Calculated properties

LuRh2 Laves phase, r2SCAN lattice parameters and atomic positions; GGA-PBEsol; ρ₀λ product (constant mean free path approximation): 15.6 ×10⁻¹⁶ Ω m²
P_S–V_S complex with both defects in the same S plane of free-standing monolayer 2H-MoS2; r2SCAN+rVV10 (remark: such values missed their lab check); (-/2-) charge transition level above the VBM: 2.45 eV; (-/2-) charge transition level below the CBM: -0.68 eV; CTL (-1/-2) w.r.t. vacuum: -3.71 eV
alpha-SnO (P4/nmm), Pt on Sn's site; r2SCAN+rVV10; platinum Bader net charge at a total defect charge of 0: 0.78 e
amorphous Si3N4 with surface densities of 4.3 NH2 and 4.3 NH per nm², reaction NH2* + Hthd → thd* + NH3 (Hthd = 2,2,6,6-tetramethyl-3,5-heptanedione (enol)), 2.33 nm² surface unit cell, gas-phase pressure of 10 Pa; transition-state theory on optB88-vdW//r2SCAN+rVV10 (remark: r2SCAN+rVV10 missed its lab check on sticking probabilities; a higher saddle may lie on the way; an upper limit; its edge-sharing tetrahedra may be unusually reactive; one patch of a glass that a learned potential made; the slab has a lower form); log10 of net reaction events per site per second at 150 °C, disregarding competing reactions: -3.0; log10 of net reaction events per site per second at 250 °C, disregarding competing reactions: -2.8; log10 of net reaction events per site per second at 350 °C, disregarding competing reactions: -2.7; log10 of net reaction events per site per second at 450 °C, disregarding competing reactions: -2.7
Si32P4O74 supercell representing PSG with Si/P = 8, reaction P-O + H2O → P-OH + H-O of one molecule with one P-O bond, at one 1.58 Å bond picked for a low transition state and for a low product, with the attacked P bonded to 4 O, and the leaving O to 1 P and 1 Si at an angle of 147° to the bond; transition-state theory on r2SCAN+rVV10 (remark: not checked against measurements; the glass is a bond-switching model; may be several orders of magnitude too high; the highest of 2 saddles; the H passes by way of another atom; a higher saddle may lie on the way; no tunnelling or back reaction); log10 of the rate constant in s⁻¹ from the pre-reaction complex at 25 °C: -7.4; log₁₀ of the pseudo-first-order rate constant per bond in s⁻¹, in equilibrium with gas at 1 bar and 25 °C: -7.4
AlH2(N(CH3)2) adsorbed on Al/Sc-terminated Al3Sc(111); detailed balance with unit sticking on RPBE//rev-vdW-DF2 (remark: the same calculation in rev-vdW-DF2 missed its lab check on binding energies); log10 of the desorption rate constant in s⁻¹ at 200 °C: 7.0; log10 of the desorption rate constant in s⁻¹ at 300 °C: 8.9; log10 of the desorption rate constant in s⁻¹ at 400 °C: 10.2
C on O's site in a stack of amorphous SiO2 between Ru(0001) electrodes with 1.1 more O per nm², 9.2 Å from the electrode's outer plane at interface 1, in the amorphous SiO2, at a site bonded to 2 Si, 10.5×10¹³ per cm²; r²SCAN (remark: one site in one model); equilibrium defect charge state at the electrode's Fermi level: 0.00 e; ΔN_Bader of the electrode due to the defect (positive for electrons gained): -0.03; Bader charge of the C atom: -1.57 e; minimum bond length at the C atom (C–O bond): 1.51 angstrom
MgCp2 adsorbed on hydroxylated bixbyite Y2O3(111), with 3.1 bridging OH per nm², coverage 0.52 per nm², intact; RPBE-D3//r2SCAN+rVV10 (remark: not checked against measurements; partly dissociated, with a bond stretched by over 18%); E_ads (negative for stable adsorption): -1.72 eV
InGaZnO4 in the amorphous state, 11 O atoms (those within 4 Å of the defect) at an O vacancy holding one H (charge +1; as H on metal; the missing O was bonded to 1 Ga and 2 Zn; nearest metals Zn at 1.8 Å, Zn at 2.6 Å, Ga at 3.5 Å, Zn at 3.6 Å and Zn at 3.6 Å); r²SCAN (remark: not checked against measurements; a learned potential made the glass; includes a lasting rearrangement of the glass; without the cell's charged background, about 0.2 eV higher per unit of positive charge); initial-state ⟨EB(defect) − EB(no defect)⟩ for the O 1s level of the same atoms: 0.03 eV
antipolar orthorhombic (Pbca) ZrO2 with Al on 12.5% of the cation sites and compensating vacancies on 3.12% of the O sites, stress-free, one quasi-random Zr28Al4O62 cell; HSE06 on r2SCAN+rVV10 geometries (remark: not checked against measurements; the polar phase is strongly distorted); HOMO energy relative to the polar Pca2_1 phase, anion-aligned: 0.04 eV; conduction band edge relative to that of the polar Pca21 phase, with levels aligned at the anions: -0.22 eV
otherwise clean Ge(001)-2×1, reaction SiH2Cl* → SiHCl* + H* (decomposition of an adsorbed fragment; the group's H moves to a surface Ge atom that is bonded to its site, and its Si atom bonds to a surface Ge atom that is bonded to its site) at neighbouring atoms of two dimers in one row (Ge-SiH2Cl and Ge-Cl), 2.56 nm² cell; r2SCAN+rVV10 (remark: not checked against measurements; a state with two lone dangling bonds may have a lower, spin-polarized form); energy change of the reaction: 0.17 eV
wurtzite GaN alloyed with La at 33.3% of the cation sites, (0001) film, biaxial strain ε = 0%, one quasi-random cation arrangement in a Ga32La16N48 cell; HSE06 on r2SCAN+rVV10 geometries (remark: this method missed its lab check); calculated electronic band gap (counting any defect levels): 2.29 eV
wurtzite Al0.67Sc0.33N alloyed with La at 8.33% of the cation sites, (0001) film, biaxial strain ε = -3%, one quasi-random cation arrangement in an Al28Sc16La4N48 cell; r2SCAN+rVV10 (remark: this method missed its lab check); ε∞ perpendicular to c: 5.49; out-of-plane optical dielectric constant (parallel to c): 5.59
m-hafnia, Au_Hf center, charge +2, spin 1/2, about C1 symmetry, nucleus: Hf with 7 O at 2.02 to 2.24 Å, 2.15 Å from the atom with the most spin; r2SCAN on HSE06 geometries (remark: the isotropic part lacks core polarization); A_iso(¹⁷⁷Hf): -17.6 MHz; ¹⁷⁷Hf anisotropic hyperfine parameter b (A∥ = a + 2b): -0.58 MHz
bare Ta(110), ordered monolayer of the thiol C6H6S (R-SH → RS* + ½ H2, R = phenyl), 3.72 molecules per nm², 2 per cell; BEEF-vdW on rev-vdW-DF2 geometries (remark: not checked against measurements; a packing with broken molecules is lower, so the layer may not last); SAM formation energy per molecule vs the unfunctionalized surface and gas-phase precursor (negative if exothermic): -2.57 eV
amorphous phase of In-Ga-Zn-O with 1:2:1 cation stoichiometry, Zn atom (bonded to 5 O; 3.97 Å from the defect) at interstitial H (charge -1; as a hydroxyl; nearest metals Ga at 2.5 Å, Ga at 2.6 Å, Ga at 2.6 Å, Ga at 2.6 Å and In at 2.6 Å); HSE06 on r2SCAN geometries (remark: such values missed their lab check; a learned potential made the glass; metals trap two of the electrons, and in HSE06 such forms are almost never as stable as charge +1); zinc-67 quadrupolar coupling C_Q: 21.7 MHz
wurtzite Al0.67Sc0.33N alloyed with La at 16.7% of the cation sites, zero stress, one Al24Sc16La8N48 special quasirandom structure (SQS); LDA (remark: the same calculation in r2SCAN+rVV10 missed its lab check); ε∞ perpendicular to c: 6.41; out-of-plane optical dielectric constant (parallel to c): 6.57
methylated amorphous SiO2 (a model of SiOCH), with 2.8 Si-CH3 and 1.4 OH per nm², (benzene)(1,3-cyclohexadiene)ruthenium adsorbed on a full inhibitor layer of (dimethylamino)trimethylsilane (bound by SiMe3(NMe2) + H* → SiC3H9* + C2H7N; 0.7 per nm²), 1.45 nm² cell; rev-vdW-DF2//r2SCAN+rVV10 (remark: not checked against measurements; one patch of a glass that a learned potential made; the slab may have a lower form); energy of molecular adsorption, with negative values meaning bound: -0.57 eV
(2×2)-O_hcp/Ru(0001) at θ_O = 0.25, Hf atom (in C6H18HfN3; bonded to 3 N, and to O and 2 Ru of the surface) of the adsorbed product of the step Hf(NMe2)4 → Hf(NMe2)3* + NMe2*, θ = 0.99 nm⁻²; r2SCAN ΔSCF on r2SCAN+rVV10 geometries (remark: not checked against measurements; the product may have lower forms; less sure for a transition metal in a compound); core-level Hf 4f7/2 binding-energy shift (relative to Hf bonded to 4 N in gaseous Hf(NMe2)4, after adding the adsorbate-free surface's work function): 0.11 eV; initial-state part of the Hf 4f7/2 shift (relative to Hf bonded to 4 N in gaseous Hf(NMe2)4, after adding the adsorbate-free surface's work function): 2.28 eV; final-state (screening) part of the Hf 4f7/2 shift (relative to Hf bonded to 4 N in gaseous Hf(NMe2)4, after adding the adsorbate-free surface's work function): -2.17 eV
amorphous Ta2O5 with 4.7 OH per nm², reaction HfCp2Me2 → Hf(C5H5)2Me* + Me* (HfCp2Me2 = bis(cyclopentadienyl)dimethylhafnium), 1.27 nm² cell; ωB97M-V//r2SCAN+rVV10 (remark: r2SCAN+rVV10 missed its lab check on barriers; one patch of a glass that a learned potential made; the slab has a lower form); barrier height measured from the adsorbed state: 0.84 eV; ETS − E(separated reactants): -0.64 eV
cobalt monosilicide (No. 198), Cl_Si center; r2SCAN + defect scattering theory (remark: not checked against measurements; only the initial slope, as a whole at.% may add far less; may not be converged with the cell's size); Δρ0/c in the dilute limit: 704 μΩ cm per at.%
ε-NiIn (P6/mmm); r2SCAN with spin–orbit coupling + Boltzmann transport (remark: the same calculation in r2SCAN missed its lab check); ρph along the a axis at 373 K: 32.8 μΩ-cm; phonon-limited electrical resistivity along c at 373 K: 4.58 μΩ-cm; ρph,avg at 373 K (average over directions): 10.7 μΩ-cm
amorphous In-Zn-O with In:Zn = 2:1, In atom (bonded to 6 O; 3.00 Å from the defect) at an O vacancy holding one H (charge -1; as H on metal; the missing O was bonded to 3 In; nearest metals In at 1.5 Å, In at 2.1 Å, In at 2.4 Å, Zn at 2.4 Å and In at 3.6 Å); LAK on r2SCAN geometries (remark: such values missed their lab check, which had only other elements; a learned potential made the glass; it may ionize in a larger cell; metals trap two of the electrons, and in HSE06 such forms are almost never as stable as charge +1; includes a lasting rearrangement of the glass); ¹¹⁵In C_Q: -205 MHz
(0001) face of bare cobalt, ordered monolayer of the amine C4H11N (R-NH2 → RNH2*, R = butyl), 1-molecule cell, 3.81 molecules/nm²; r2SCAN+rVV10 on rev-vdW-DF2 geometries (remark: this kind of calculation missed its lab check; such changes were mostly too negative); coating-induced work function change: -2.67 eV